Calculated properties

According to a mean-field microkinetic model on r²SCAN+rVV10//rev-vdW-DF2 (worse than guessing on published processes), AB-type thermal ALD of Cu on Cu(111) (A = [CuI]3, B = CH3CH2OH) (doses: 10 Pa for 2 s then 100 Pa for 10 s, with 5 s purges) (remark: this model missed its lab check; growth may be false or begin too cold, as the functionals may put it too far downhill; unlimited, CVD-like growth from an endless supply of gas) has a net Cu growth per cycle at 400 °C of 0.30 atoms/nm².